DFT results

Formula, Symmetry, System, Theory, Remark, Result, experimental value
(3OH + H2O)/AlN(0001) with one adsorbate on each top-layer Al, -, "Hf atom (in Cl3Hf; bonded to 3 Cl, and to 3 O of the surface) of reacted HfCl4 (split into Cl3Hf (on O) and Cl (with no bond to the surface)), areal coverage of 1.00 per square nanometer", r2SCAN ΔSCF on r2SCAN+rVV10 geometries, "not checked against measurements; the slab has an unscreened polarization field; the surface is metastable, as it has a lower form; other products may be lower; less sure for a transition metal in a compound", ΔE_B(Hf 4f7/2) relative to Hf bound to 4 Cl in HfCl4(g) -2.31 eV; Hf 4f7/2 initial-state shift vs. Hf bound to 4 Cl in HfCl4(g) -1.28 eV; screening contribution to the Hf 4f7/2 binding energy shift with respect to Hf bound to 4 Cl atoms in gaseous HfCl4 -1.03 eV, -
amorphous oxide with a metal composition of In:Ga:Zn = 1:1:4, -, nearest metal to an H on metal at an O vacancy holding two H (charge 0), HSE06 on r2SCAN geometries, such values missed their lab check; a learned potential made the glass; some sites include a lasting rearrangement of the glass, "absolute ⁶⁷Zn C_Q (mean of 5 sites where that metal is Zn) 14.5 MHz; unsigned ⁶⁷Zn QCC (C_Q), min. over 5 Zn sites 9.9 MHz; upper end of the range of ⁶⁷Zn C_Q magnitudes across 5 sites occupied by zinc 20.4 MHz; 1σ dispersion in the magnitude of C_Q (e²qQ/h) for ⁶⁷Zn over 5 zinc sites 4.5 MHz", -
C36 NbZn2, P6_3/mmc, -, r²SCAN, -, lattice constant a 5.017 angstrom; cell parameter along the c axis 16.216 angstrom, "a = 5.06, c = 16.35 Å (hexagonal)"
low-density non-crystalline InGaZnO4 (mass density 4.75 g/cm³), -, "In atom (neighbours O at 2.07, 2.08, 2.12, 2.17 and 2.22 Å; nearest metal Ga at 2.84 Å; 5.06 Å from the defect) at an O vacancy (charge +1; the missing O was bonded to 1 In and 2 Ga; nearest metals In at 1.7 Å, Ga at 1.8 Å, Ga at 2.3 Å, Ga at 3.2 Å and Ga at 3.6 Å)", r²SCAN, a learned potential made the glass; this form is never the stable one in HSE06, site-projected s spin magnetisation (PAW sphere) 0.010 electrons; p spin population ρ_p inside the atom's PAW sphere 0.005 electrons; d-orbital spin population in the atom's PAW sphere 0.001 electrons, -
adsorbed Ta(NH)Cl2 on ε-TaN(10-11) (N termination), -, -, optB88-vdW//rev-vdW-DF2, "the same calculation in rev-vdW-DF2 missed its lab check; some starts fell apart, so it may be short-lived", "E_form using solid Ta and HCl, NH3 and H2 gases as references -5.97 eV", -
BIr3Sc, Pm-3m, r2SCAN-relaxed structure, PBEsol + Boltzmann transport with a constant relaxation time, the same calculation in r2SCAN missed its lab check on Hall coefficients for a constant mean free path, ordinary low-field Hall coefficient R_H at 295 K (negative for electrons) 0.295 ×10⁻¹⁰ m³/C, -
CHOH dissociation into CH and OH on the Ni-terminated (100) surface of δ-Ni2Si (lattice axes b < a < c), -, -, harmonic transition-state theory on RPBE//rev-vdW-DF2, -, log10 of the forward rate constant in s⁻¹ at 200 °C 3.0; log10 of the forward rate constant in s⁻¹ at 300 °C 4.8; log10 of the forward rate constant in s⁻¹ at 400 °C 6.0; base-10 logarithm of the per-site reverse rate constant in s⁻¹ at 300 °C and unit coverages 0.6, -
pseudomorphic Ir/Al(111), -, -, PBEsol, the same calculation in r2SCAN+rVV10 missed its lab check on wetting, per-atom energy of deposited monolayer 1 relative to the unstrained bulk metal (negative if the film wets the substrate) -0.20 eV; incremental formation energy per atom of layer 2 vs. unstrained bulk metal 0.72 eV; incremental formation energy per atom of layer 3 vs. unstrained bulk metal 0.04 eV; Δγ = (E_ML/sub − E_sub − N E_bulk)/A -0.47 J/m2; first-layer binding energy per atom with respect to isolated gas-phase atoms (positive if bound) 8.58 eV; energy change per atom on swapping the first monolayer with the substrate's outermost layer -0.92 eV, -
vacant O site near the boundary between non-crystalline SiO2 and non-crystalline InGaZnO4, -, "3.1 Å into the amorphous InGaZnO4 from interface 2, total charge +2, reaction: H in the O vacancy + H on a nearby anion → the vacancy + H2", HSE06, one path at one site in one model; the H2 is bound to the site; the end is hardly a minimum; not checked against measurements, reverse activation energy 0.01 eV, -
Ru(0001) (clean surface), -, "MoO2Cl2 adsorbed on a full inhibitor layer of pyridine (bound by pyridine → pyridine*; 2.5 per nm²), simulation cell cross-section 1.57 nm²", transition-state theory on optB88-vdW//r2SCAN+rVV10, "not checked against measurements; the inhibitors move aside, over an unknown barrier; with estimated vibrations", k_B T² d ln k_des/dT for molecular desorption at 400 °C 1.81 eV; base-10 logarithm of the rate constant for desorption of the intact molecule in s⁻¹ at 250 °C 0.0; base-10 logarithm of the rate constant for desorption of the intact molecule in s⁻¹ at 400 °C 3.9; base-10 logarithm of the rate constant for desorption of the intact molecule in s⁻¹ at 550 °C 6.3, -
Al substituting for Ru at the Σ5 (310)[001] symmetric tilt grain boundary in CsCl-type RuAl, -, 1.18 solute atoms per nm², PBEsol + Landauer transport, the same calculation in r2SCAN missed its lab check on pure metals' clean boundaries; may not be converged, "additional specific resistance due to the solute -0.11 fΩ m²; ASR (area-specific resistance) 2.14 fΩ m²; mean electron reflectance 73.7 %; area-normalised Landauer conductance, G/A 0.3449 ×10¹⁵ S/m²", -
alpha-quartz SiO2, P3221, "Mg on Si's site next to a vacancy of O, charge 0", r²SCAN, -, Bader charge on a single Si atom at 2.3 Å from the defect centre 3.21 e; average Bader charge of 2 O atoms 2.3 Å from the defect center -1.60 e; Bader charge on a single O atom at 2.5 Å from the defect centre -1.62 e; Bader charge on a single O atom at 2.7 Å from the defect centre -1.58 e; Bader charge on a single O atom at 3.3 Å from the defect centre -1.59 e; Bader charge on a single Si atom at 3.3 Å from the defect centre 3.23 e, -
bare Rh(111) slab, -, "surface Rh atom (bonded to 9 Rh, and to Br of the adsorbate; 0.1 Å above the adsorbate-free surface's top heavy atom) beside intact adsorbed HBr, areal coverage of 1.01 per square nanometer", r2SCAN ΔSCF on r2SCAN+rVV10 geometries, "at best metastable, as a reacted form is lower", Rh 3d5/2 core-level binding energy relative to E_F (calibrated against one experimental peak) 306.94 eV; Rh 3d5/2 CLS relative to the substrate component -0.28 eV; Rh 3d5/2 BE shift from the substrate line (initial-state part only) -0.38 eV; relaxation contribution to the Rh 3d5/2 chemical shift with respect to the substrate peak 0.10 eV, -
O2 as a molecular interstitial in an amorphous oxide with cation composition In:Zn = 1:1, -, mean over sites beside voids, HSE06 (relaxed in HSE06), "a learned potential made the glass; not checked against measurements, and a related check on crystals missed", E_CBM - E(0/2-) 0.48 eV; E_CBM - E(1-/2-) 0.32 eV, -
clean (001) surface of silicon with 2×1 periodicity, -, "reaction SbH3(g) → SbH2* + H* (dissociative adsorption; SbH2 goes to the Si atom and H to the Ge atom) at the two atoms of one dimer (bare Si and bare Ge), periodic surface cell, 2.36 nm²", rev-vdW-DF2//r2SCAN+rVV10, r2SCAN+rVV10 missed its lab check on barriers; a lower path may exist, forward reaction barrier from the adsorbed state 0.61 eV; E_TS relative to separated reactants -0.24 eV; reverse activation energy 1.69 eV, -
amorphous oxide with a metal composition of In:Ga:Zn = 3:1:1, -, "O atom (neighbours Zn at 1.95 Å (which has 4 O), In at 2.11 Å (5 O), In at 2.15 Å (6 O), In at 2.20 Å (6 O); 2.27 Å from the defect) at an O vacancy holding one H (charge +1; as H on metal; the missing O was bonded to 1 In and 3 Zn; nearest metals Zn at 2.0 Å, Zn at 2.1 Å, Zn at 2.4 Å, In at 2.5 Å and In at 3.0 Å)", HSE06 ΔSCF on r2SCAN geometries, "not checked against measurements; a learned potential made the glass; without the cell's charged background, about 0.2 eV higher per unit of positive charge", "O 1s chemical shift in binding energy, referenced to the average of all O sites in the defect-free film 0.44 eV", -